Computed values

Q: What does transition-state theory with Eckart tunneling on ωB97M-V//ωB97X-D3(BJ) give for the gas-phase reaction W(OH)2Cl4 + H2O → W(OH)3Cl3 + HCl (remark: this method missed its lab check on rates)?
A: The log₁₀ reaction probability per collision (100 °C, high-pressure limit) is -13.8, the log₁₀ reaction probability per collision (200 °C, high-pressure limit) is -11.9, the log₁₀ reaction probability per collision (300 °C, high-pressure limit) is -10.7 and the log₁₀ reaction probability per collision (400 °C, high-pressure limit) is -9.8.

Task: estimate the GGA-PBEsol result for polar orthorhombic (Pca21) Hf0.25Zr0.75O2 with Y on 12.5% of the cation sites and compensating vacancies on 3.12% of the O sites (mechanically free, single SQS configuration Zr21Hf7Y4O62, uniform polarization flip, spacer layers turn polar and polar layers turn into spacers) (remark: the same calculation in r2SCAN+rVV10 missed its lab check; a more distorted form of the stress-free polar phase is lower; real films switch at far lower fields).
Answer: intrinsic coercive field for forward switching, from the steepest slope of the energy path 6.5 MV/cm and intrinsic switching field from the maximum slope of the energy path, backward 3.7 MV/cm

Task: estimate the LAK on r2SCAN geometries result for an O atom (bonded to 1 In, 1 Ga and 1 Zn; to 1 In, 1 Ga and 2 Zn without the defect; 3.47 Å from the defect) at an O vacancy with one H 4.0 Å away (charge +1; as H on metal; the missing O was bonded to 1 In and 2 Zn; the metals nearest to the vacant site are Zn at 1.8 Å, In at 2.2 Å, Zn at 2.3 Å, In at 2.8 Å and Ga at 3.1 Å) in a-InGaZnO4 cooled at a rate of 270 × 10¹² K/s (remark: such values missed their lab check; a learned potential made the glass; includes a lasting rearrangement of the glass).
Answer: C_Q(¹⁷O) 3.56 MHz

Q: What does rev-vdW-DF2 give for RuCl4 adsorbed on Ru/Si-terminated CsCl-type RuSi(110) precovered with 4.1 N(CH3)2 per nm² (simulation cell of 0.97 nm² in the surface plane) (remark: the surface itself rearranges; the layer rearranges into a higher form than its reference, and a lower one may exist; an adsorbed state may be short-lived)?
A: The shortest Ru–Si bond length between adsorbate and surface is 2.27 Å, the minimum Ru(ads)-Ru(surf) bond distance is 2.92 Å, the shortest Cl–Ru bond length between adsorbate and surface is 2.42 Å and the maximum Ru–Cl bond distance in the adsorbate is 2.35 Å.

Q: What does RPBE//r2SCAN+rVV10 give for the ligand transfer F* + NbCl5 → Cl* + NbFCl4, which hands Cl to a top Al atom (originally bonded to 6 F) on sixfold-coordinated site on the α-AlF3 (01-12) surface (lateral cell area of 1.92 nm²) (remark: not checked against measurements)?
A: The initial-state adsorption energy E_ads (negative values indicate binding) is -0.21 eV, the ΔE_rxn (separated reactants → separated products) is 0.16 eV, the energy of the adsorbed products relative to the separated reactants, before desorption is -0.11 eV and the desorption energy of the volatile product is 0.26 eV.

Q: What does r²SCAN give for a near-interface Ge dangling bond backed by three Ge, Al2O3 on Ge(001) (0.7 Å into the Ge from interface 1, the upper (001) face of Ge against Al2O3, total charge 0, reaction: Ge-H + H2O → Ge-OH + H2) (remark: one path at one site in one model; an end point may not be fully relaxed; not checked against measurements)?
A: The ΔE of the final state (reference: passivated site alone at q = 0 and free H2O) is 0.41 eV.

Task: estimate the HSE06 on r2SCAN geometries result for a single Sr impurity in organosilicate low-k glass (SiCOH) with one methyl group for each three Si (in the 0 charge state, mean over the most stable site of each cell) (remark: not checked against measurements; the glass is a bond-switching model).
Answer: incorporation energy relative to an isolated Sr atom -1.65 eV

Task: estimate the transition-state theory on r2SCAN+rVV10 result for the etch step (*Ge)GeF3 → *GeF + GeF2(g) (GeF2 leaving; once the site has reacted with 2 HF) on H/Ge(100)-(2×1) with H-Ge-Ge-H dimers (periodic slab with a lateral area of 1.28 nm²) (remark: this method missed its lab check on barriers; the products lie above the transition state).
Answer: log10(k/s⁻¹) for barrier crossing at 25 °C -3.8, log10(k/s⁻¹) for barrier crossing at 250 °C 3.7 and log10(k/s⁻¹) for barrier crossing at 600 °C 7.6

Task: estimate the r²SCAN result for Ar at the Σ5 (001) twist boundary in body-centred cubic Mo (solute at the Mo site with the most free volume, 1 atom per 0.99 nm²) (remark: this method missed its lab check).
Answer: ΔE_seg (bulk Mo substitutional reference, negative = exothermic segregation) -1.66 eV

Task: estimate the PBE0-D3(BJ)/SMD//B3LYP-D4 result for the F⁻/NH4⁺-driven aqueous cleavage of the Si-O bond in the SiO_xN_y model cluster Si(NH2)2(OH)-OSiH3 (3 extra explicit H2O, [preassociated etchant] = 1 M, associative mechanism) (remark: this method missed its lab check; the change with temperature is unreliable; probably overstates the barrier, as another protonated group would leave first).
Answer: log10 of the per-bond transition state theory rate in s⁻¹ at 80 °C with 1 M preformed etchant complex 2.4

Task: estimate the HSE06 band edges on the r2SCAN+rVV10 line-up result for a Pca2_1 Hf0.5Zr0.5O2(111) ferroelectric capacitor with Ir(111) electrodes under short-circuit boundary conditions (6 cation planes thick, ordered alloy, fcc Ir strained to fit the film, abrupt single-domain model, polarization counted from cubic fluorite, with 1/2 O added for each outermost cation at its top interface, polarized toward the top interface) (remark: this method missed its lab check).
Answer: electron barrier height for polarization directed away from the interface 2.62 eV, φ_Bn at the interface where P points from the film into the electrode 3.06 eV, Φ_p (P pointing away from the interface) 3.14 eV and p-type Schottky barrier with polarisation pointing towards the interface 2.70 eV

Task: estimate the PBEsol ΔSCF on r2SCAN+rVV10 geometries result for an O atom (bonded to C and Al, and to Zr of the surface) of intact adsorbed AlMe2(OiPr) on ZrO2(-111) (monoclinic, hydroxylated, bridging OH at 4.5 nm⁻²) (θ = 0.75 nm⁻²) (remark: not checked against measurements; a bond of the surface opens).
Answer: O 1s BE shift (ref. O bound to C and Al in DMAI vapor) -0.65 eV

Task: estimate the r2SCAN+rVV10 result for co-substituted antipolar Pbca-ZrO2 with Sc at a cation fraction of 6.25% and Cl at an anion fraction of 3.12% (zero stress, one Zr30Sc2O62Cl2 special quasirandom structure (SQS)) (remark: not checked against measurements).
Answer: relative energy with respect to the ferroelectric Pca2_1 phase -17.1 meV per formula unit

Task: estimate the GGA-PBEsol result for silicon replacing Hf at the (101) twin boundary in monoclinic HfO2 (in charge state 0, with 0.82 nm² of boundary area per solute atom) (remark: not checked against measurements).
Answer: Rice-Wang change in work of separation per solute atom, solute at its most stable site on either fracture surface (negative if embrittling) -1.10 eV

Q: What does HSE06-D3(BJ)//r2SCAN+rVV10 give for the reaction Zr(CO)* + 4 F* → Zr vacancy + ZrF4(CO)(g) at a top Zr atom (originally bonded to 6 F; already out on the surface, 6.4 Å from its lattice site) on fluorinated monoclinic ZrO2(-111), with 18.0 F per nm² (in a rebuilt form of the surface, 1.33 nm² cell) (remark: not checked against measurements; a state may be metastable; the surface has many rebuilt forms, and lower ones may exist; the surface is metastable, as it has a lower form)?
A: The desorption energy of the volatile etch product is 2.67 eV.

Task: estimate the RPBE on r2SCAN geometries result for a rhodium interstitial in NiSi2 in #225 (remark: not checked against measurements; it pushes an atom of Ni off its site).
Answer: solution energy of Rh relative to bulk Rh 0.11 eV

Q: What does harmonic transition-state theory on RPBE//rev-vdW-DF2 give for the reaction Ru(C6H6)(tmm)* → Ru(tmm)* + C6H6* on Ru(0001) precovered with 7.5 NH per nm² (1.59 nm² cell, tmm: trimethylenemethane) (remark: the layer has a lower arrangement that the search missed; the path may rise further; only an estimate, as no saddle converged; may be too fast, as any rise to the separated fragments isn't counted; the reactant is unbound in this method, so this means little)?
A: The log10 of the forward rate constant in s⁻¹ at 200 °C is 3.6, the log10 of the forward rate constant in s⁻¹ at 300 °C is 5.2 and the log10 of the forward rate constant in s⁻¹ at 400 °C is 6.3.

Q: What does r²SCAN give for oxygen vacancy near the HfSiO4/Si(001) interface (0.4 Å into the amorphous HfSiO4 from interface 1, the upper (001) face of Si against HfSiO4, total charge +2, reaction: H in the O vacancy + H on a nearby anion → the vacancy + H2) (remark: one path at one site in one model; not checked against measurements)?
A: The reverse reaction barrier is 0.68 eV.

Q: What does optB88-vdW//rev-vdW-DF2 give for the reaction RhCl(CO)* → RhCl* + CO* on Al/Rh-terminated RhAl(110) precovered with 4.0 Cl per nm² (1.01 nm² cell) (remark: this method puts whole depositions too far uphill; the layer rearranges into a higher form than its reference, and a lower one may exist)?
A: The ΔE_rxn (species adsorbed separately) is 0.62 eV.

Task: estimate the r2SCAN+rVV10 result for the band of the O-H stretch of weakly hydrogen-bonded OH bonded to Hf and Si (mixed with the O-H stretch of hydrogen-bonded OH bonded to Si; one mode per cell) at the reacting site after the step O-HfCl3* + Me2NNH2 → O-HfCl2(NHNMe2)* + HCl (earlier: HfCl4 binds at O-H and loses Cl as HCl) on (101) surface of α-cristobalite SiO2 with 4.9 Q³ silanols/nm² (lateral cell size 1.6 nm²) (remark: such values missed their lab check in r2SCAN+rVV10; the product may have lower forms; rough for a hydrogen-bonded group).
Answer: anharmonic vibrational frequency in the Morse approximation 3446 1/cm

Task: estimate the HSE result for Hf on Al's site next to a vacancy of Al in wurtzite AlN in P63mc (charge 0, spin 1, about Cs symmetry, nucleus: N with 2 Al at 1.81 Å and 1 Hf at 1.95 Å, 3.31 Å from the atom with the most spin).
Answer: ¹⁴N isotropic hyperfine coupling constant 2.61 MHz, ¹⁴N anisotropic hyperfine constant b (A∥ = a + 2b) 1.05 MHz, quadrupolar coupling constant C_Q for nitrogen-14 -1.30 MHz, η 0.18, Voronoi spin population of the atom 0.045 electrons and spin-up minus spin-down s occupation in the atom's PAW sphere 0.002 electrons

Q: What does r2SCAN-D4//ωB97X-D3(BJ) give for the gas-phase protolysis Ni(CH2CHCH2)Cp + PH3 → Ni(CH2CHCH2)(PH2) + CpH (remark: the same calculation in ωB97M-V missed its lab check on transition metals' reaction enthalpies)?
A: The ΔH_r(T = 298 K) is 136.5 kJ/mol.

Task: estimate the rev-vdW-DF2 result for the reaction HCOOH* → HCO* + OH* on Rh(111) precovered with 1.3 hfac per nm² (1.57 nm² cell, hfac: hexafluoroacetylacetonate) (remark: this method missed its lab check on clean surfaces' barriers; the barrier may be too high, as the path starts above the reactants' lowest state; the clean surface's value is doubtful; the clean surface's cell may differ in width).
Answer: ΔΔE_TS (covered − clean, each vs. gas phase) -0.09 eV

Task: estimate the r²SCAN result for a substitutional magnesium impurity at the silicon site next to silicon on the nitrogen site in beta-N4Si3 (N site, CN = 3 (Si), d_avg = 1.73 Å, M = 1 μB (q = 0), 0 μB (q = -1), metastable at q = 0) (remark: it has rearranged away from the named sites).
Answer: configuration coordinate displacement ΔQ for the 0/-1 transition 2.94 amu^½ Å and maximum ionic displacement between the 0 and -1 charge states 0.47 Å